DFT results

Crystal	Symmetry	Case	Functional	Remark	Result
MgMnO2	I41/amd	-	r2SCAN+U	-	net magnetization 0.0 μB per atom
YAgTa2Te6	P-1	-	r2SCAN+rVV10	-	E_form -0.7 eV atom⁻¹
Ti2CrCoAs2	P21/m	-	optB88-vdW	-	net magnetization 0.0 μB per atom
Mo5Si2	I41/amd	-	r2SCAN	-	mass density 8.81 g/cm^3; ΔE vs. competing phases 62 meV atom⁻¹; atomization energy per atom 5.64 eV atom⁻¹; electronic density of states at the Fermi level N(E_F) 0.44 per eV per atom
Cr4CoAl2B4	Immm	-	r2SCAN	-	atomic volume 9 Å³/atom
Cu7O3(AsO4)F5	Fdd2	-	HSE06	-	calculated minimum direct band gap 3.03 eV
Cs2Au2Sn	I41/amd	-	r2SCAN	-	net magnetization 0.0 μB per atom
Nb6Mn6BeSi4C	P-62m	-	r2SCAN	the magnetic order is undecided	net magnetization 0.0 μB per atom
VSiO3	Cmcm	-	r2SCAN+U	-	mass density 4.37 g/cm^3; ΔE vs. competing phases 314 meV atom⁻¹
Ni3CoO4	R-3m	-	HSE06	-	atomic volume 9 Å³/atom
Tl2MoO6	Pbca	-	r2SCAN	-	mass density 8.34 g/cm^3; ΔE vs. competing phases 3 meV atom⁻¹; atomization energy per atom 4.34 eV atom⁻¹
Sr2Hf3S8	C2/m	-	the RPA on the bulk modulus (on r2SCAN's orbitals)	-	bulk modulus in the random-phase approximation 58 GPa
MnPo2	P-3m1	-	r2SCAN+rVV10	-	mass density 9.01 g/cm^3; ΔE vs. competing phases -10 meV atom⁻¹; atomization energy per atom 3.01 eV atom⁻¹; electronic density of states at the Fermi level N(E_F) 0.43 per eV per atom
ordered Zr2.5Ti0.5N	P-6m2	-	r2SCAN	-	E_form -0.9 eV atom⁻¹
Mn4IrCu3	P4mm	-	r2SCAN	-	G 68 GPa; modulus of elasticity 174 GPa
AlZrMoS5	P1	-	r2SCAN+rVV10	the magnetic order is undecided	net magnetization 0.0 μB per atom
Er2RhSi2	C2/m	-	r2SCAN	-	mass density 8.63 g/cm^3; ΔE vs. competing phases 2 meV atom⁻¹; electronic density of states at the Fermi level N(E_F) 0.52 per eV per atom
Sc6Ru8Ir8Si7	Fm-3m	-	r2SCAN	-	E_form -0.8 eV atom⁻¹
Mn2PdSi	Fm-3m	-	r2SCAN	-	mass density 7.14 g/cm^3; ΔE vs. competing phases 173 meV atom⁻¹; atomization energy per atom 4.11 eV atom⁻¹; electronic density of states at the Fermi level N(E_F) 0.45 per eV per atom
Ge	R-3c	-	r2SCAN	-	E_form 0.4 eV atom⁻¹
V5O8	Cc	-	r2SCAN+U	-	G 74 GPa; modulus of elasticity 193 GPa
FePd2Ag	P4/mmm	double counting: fixed, bands: r2scan, kelvin: 600	r2SCAN+DMFT at 600 K with a fixed double counting, paramagnetic	-	E_g (DMFT, paramagnetic) 0.0 eV; largest screened local moment along one axis from paramagnetic DMFT 2.99 μ_B; largest equal-time local moment along one axis in DMFT 3.08 μ_B
Y3RuSb6	R-3m	-	r2SCAN+rVV10	-	atomic volume 27 Å³/atom
MgAlH5	P21/c	-	r2SCAN	-	G 34 GPa; modulus of elasticity 82 GPa